DFT results

Within r²SCAN+rVV10, monoclinic Tl$_{3}$GaCr$_{2}$Te$_{6}$ in C2/m is found to have a heat of formation of -0.38 eV/atom.
Within r2SCAN, Tb2GeB2O8 in Pbcn is found to have a heat of formation of -3.03 eV/atom.
CoNi9Rh2 in P4/mmm was studied in r2SCAN, where its heat of formation equals 0.01 eV/atom.
Li2MoO3(TeO3) in P21/c was studied in r2SCAN, where its heat of formation equals -1.93 eV/atom.
hexagonal SrAg$_{5}$ in P6/mmm was studied in r2SCAN, where its heat of formation equals -0.18 eV/atom.
Within r2SCAN, orthorhombic LaMgNi$_{10}$ in Pmmm is found to have a heat of formation of -0.10 eV/atom.
hexagonal Ba$_{3}$Ga$_{2}$Al$_{3}$ in P6$_{3}$/mmc was studied in r2SCAN, where its heat of formation equals -0.43 eV/atom.
cubic ZrIn$_{6}$ in Fm$\bar{3}$m was studied in r2SCAN, where its heat of formation equals -0.17 eV/atom.
LaPd2Sn in Pnma was studied in r2SCAN, where its heat of formation equals -0.90 eV/atom.
Within r2SCAN, LaRuGeF in P4/nmm is found to have a heat of formation of -1.97 eV/atom.
Within r2SCAN, MgAu2 in Cmcm is found to have a heat of formation of -0.47 eV/atom.
monoclinic RbAgPu$_{2}$Cl$_{8}$ in P2/m was studied in r²SCAN+rVV10, where its heat of formation equals -2.09 eV/atom.
Within r2SCAN, orthorhombic La$_{3}$Rh$_{2}$Cu$_{2}$Ge$_{2}$Si$_{2}$ in Immm is found to have a heat of formation of -0.90 eV/atom.
trigonal Mg$_{2}$Ti$_{4}$O$_{9}$ in P$\bar{3}$c1 was studied in r²SCAN+U, where its heat of formation equals -3.19 eV/atom.
tetragonal FeNi$_{15}$Cu$_{4}$ in P4/mmm was studied in r2SCAN, where its heat of formation equals 0.01 eV/atom.
tetragonal Mg$_{4}$InGa in P4/mmm was studied in r2SCAN, where its heat of formation equals -0.09 eV/atom.
orthorhombic Sr$_{2}$Pd$_{3}$Zn$_{5}$ in Ibam was studied in r2SCAN, where its heat of formation equals -0.49 eV/atom.
orthorhombic NpCl$_{3}$ in Cmcm was studied in r²SCAN+rVV10, where its heat of formation equals -2.50 eV/atom. In experiments on NpCl3 (P63/m), the formation enthalpy is -904.3 kJ/mol (298 K).
orthorhombic LiPb$_{2}$BiO$_{4}$ in Pmmn was studied in r²SCAN+rVV10, where its heat of formation equals -1.38 eV/atom.
Ca2Pd6As3 in P-62m was studied in r2SCAN, where its heat of formation equals -0.77 eV/atom.
Within r2SCAN, rhombohedral GdBN$_{2}$ in R$\bar{3}$c is found to have a heat of formation of -1.59 eV/atom.
tetragonal Pt$_{2}$AuZn$_{5}$ in I4/mmm was studied in r2SCAN, where its heat of formation equals -0.36 eV/atom.
Within r2SCAN, trigonal HfNb$_{3}$Cr$_{8}$ in P3m1 is found to have a heat of formation of 0.14 eV/atom.
Within r2SCAN, Mg2Ni5GeB2 in P4/mbm is found to have a heat of formation of -0.33 eV/atom.